Calculated properties

Formula & Theory & Calculated band gap of the bottom layer [eV] & Calculated band gap of the top layer [eV] \\
\hline
monolayer GeS stacked on monolayer PtSe2 & HSE06 with r2SCAN's spin-orbit shift & 1.741 & 2.380 \\